HfTiP (Pnma) by r2SCAN -> mean Bader basin volume (Hf) 15.5 Å³, mean Bader basin volume (Ti) 11.7 Å³, mean Bader basin volume (P) 21.0 Å³
Pu2Br3Cl (C2/m) by r²SCAN+U -> mean Bader basin volume (Pu) 24.9 Å³, mean Bader basin volume (Br) 39.9 Å³, mean Bader basin volume (Cl) 28.8 Å³
NiTi₂S₄ (C2/m) by r2SCAN -> mean Bader basin volume (Ni) 10.2 Å³, mean Bader basin volume (Ti) 9.0 Å³, mean Bader basin volume (S) 21.4 Å³
Ra₂PbTeO₆ (Fm-3m) by r2SCAN -> mean Bader basin volume (Ra) 27.2 Å³, mean Bader basin volume (Pb) 18.6 Å³, mean Bader basin volume (Te) 8.6 Å³, mean Bader basin volume (O) 14.4 Å³
YNiZn₃ (P2₁/m) by r2SCAN -> mean Bader basin volume (Y) 16.4 Å³, mean Bader basin volume (Ni) 15.3 Å³, mean Bader basin volume (Zn) 17.3 Å³
Sr3In2Si2 (Immm) by r2SCAN -> mean Bader basin volume (Sr) 22.1 Å³, mean Bader basin volume (In) 32.5 Å³, mean Bader basin volume (Si) 40.0 Å³
Ba₂Pt₄GaGe₃ (P-4m2) by r2SCAN -> mean Bader basin volume (Ba) 23.6 Å³, mean Bader basin volume (Pt) 24.2 Å³, mean Bader basin volume (Ga) 14.8 Å³, mean Bader basin volume (Ge) 16.8 Å³
IrIn₅ (Pmma) by r2SCAN -> mean Bader basin volume (Ir) 23.6 Å³, mean Bader basin volume (In) 22.7 Å³
LiSr2Si3 (Fddd) by r2SCAN -> mean Bader basin volume (Li) 3.9 Å³, mean Bader basin volume (Sr) 20.7 Å³, mean Bader basin volume (Si) 32.9 Å³
Na4BaCu3F12 (Im-3) by r²SCAN+U -> mean Bader basin volume (Na) 7.3 Å³, mean Bader basin volume (Ba) 23.3 Å³, mean Bader basin volume (Cu) 11.3 Å³, mean Bader basin volume (F) 14.3 Å³
VCo₃Ni₄ (I4/mmm) by r2SCAN -> mean Bader basin volume (V) 9.0 Å³, mean Bader basin volume (Co) 10.9 Å³, mean Bader basin volume (Ni) 11.3 Å³
LaCeHgO₂ (I4mm) by r2SCAN -> mean Bader basin volume (La) 21.1 Å³, mean Bader basin volume (Ce) 20.4 Å³, mean Bader basin volume (Hg) 39.6 Å³, mean Bader basin volume (O) 13.8 Å³
Ba4Ir3TaO12 (R-3m) by r2SCAN -> mean Bader basin volume (Ba) 21.8 Å³, mean Bader basin volume (Ir) 11.9 Å³, mean Bader basin volume (Ta) 9.0 Å³, mean Bader basin volume (O) 12.1 Å³
Rb3ThNp3Se8 (C2/m) by r²SCAN+rVV10 -> mean Bader basin volume (Rb) 29.9 Å³, mean Bader basin volume (Th) 22.0 Å³, mean Bader basin volume (Np) 22.3 Å³, mean Bader basin volume (Se) 39.7 Å³
Zn6Al (P4/nbm) by r2SCAN -> mean Bader basin volume (Zn) 15.5 Å³, mean Bader basin volume (Al) 16.1 Å³
Cs4NaHg3F12 (Im-3m) by r2SCAN -> mean Bader basin volume (Cs) 33.1 Å³, mean Bader basin volume (Na) 8.6 Å³, mean Bader basin volume (Hg) 16.6 Å³, mean Bader basin volume (F) 15.4 Å³